DFT results

cleavage of the Si–H bond in the SiH(GeH$_3$)F–H cluster model of SiGe by OH⁻ in aqueous solution, explicit solvation by 3 further H2O, 1 mol dm⁻³ etchant, by an associative mechanism
functional: LC-ωPBE-D3(BJ)/SMD//B3LYP-D4
remark: this method missed its lab check; rough, as its top isn't a saddle
Gibbs free energy barrier at 25 °C (largest rise from the reactants or any preceding minimum): 56.7 kJ/mol
common logarithm of the transition-state theory (TST) rate per bond per second in 1 molar etchant at 25 °C: 2.9

low-density amorphous structure of InGaZnO$_4$ at 5.53 grams per cubic centimetre, O atom (bonded to 1 In and 2 Zn; 3.78 Å from the defect) at interstitial H (charge +1; as a hydroxyl; nearest metals Zn at 2.5 Å, Zn at 2.5 Å, In at 2.8 Å, Zn at 3.4 Å and In at 3.5 Å)
functional: HSE06 on r2SCAN geometries
remark: such values missed their lab check; a learned potential made the glass
C_Q (e²qQ/h) of ¹⁷O: 5.04 MHz

monoclinic hafnium oxide (P2$_1$/c), Bi-for-Hf substitution, charge +1, atom: O with 1 Bi at 2.14 Å and 3 Hf at 2.19 to 2.28 Å, 2.1 Å from the defect
functional: PBEsol ΔSCF on r2SCAN geometries
remark: such values missed their lab check
O 1s XPS chemical shift vs. the equivalent site in the defect-free crystal: 0.38 eV
O 1s core-level binding energy shift relative to the average over O sites in the perfect crystal: 0.61 eV

the gas-phase dissociative electron attachment e⁻ + AlCl2 → AlCl⁻ + Cl
functional: ωB97M-V//ωB97X-D3(BJ)
remark: not checked against measurements
0 K thermochemical threshold energy: 2.83 eV

cleavage of the PtH–H bond in gas-phase PtH$_2$
functional: r2SCAN-D4//ωB97X-D3(BJ)
remark: not checked against measurements; includes a large, rough spin-orbit shift
energy required to break the bond at T = 0 K: 3.20 eV

gas-phase ion-pair formation e⁻ + GeH(OMe)2 → GeH(OMe)⁻ + OCH3⁺ (rearranged) + e⁻
functional: CCSD(T)//ωB97X-D3(BJ)
remark: not checked against measurements
0 K thermochemical threshold energy: 8.72 eV

a free-standing (100) film of 2 cation layers cut from polar orthorhombic (Pca21) ZrO2, polar axis c, with 2 × (O replaced by 2 F) on each face per 26 Å² cell
functional: r2SCAN+rVV10
remark: not checked against measurements; rough, as the bare film leaves this phase
total-energy change per oxygen atom of the bare film replaced by 2 F, with uptake of HF and release of H$_2$O (exothermic if negative): -2.146 eV

Si-O bond breaking by aqueous HF etchant in a Si(OH)$_3$-OB(OH)$_2$ cluster model of BSG (borosilicate glass), explicit solvation by 3 further H2O, 1 mol dm⁻³ etchant, by an associative mechanism
functional: PBE0-D3(BJ)/SMD//B3LYP-D4
remark: this method missed its lab check
Gibbs free energy barrier at 25 °C (largest rise from the reactants or any preceding minimum): 61.0 kJ/mol
common logarithm of the transition-state theory (TST) rate per bond per second in 1 molar etchant at 25 °C: 2.1